Simulation summary

[r2SCAN meta-GGA] L12 Ni₃Si, (211) surface plane, no spin: work function Φ = 4.80 eV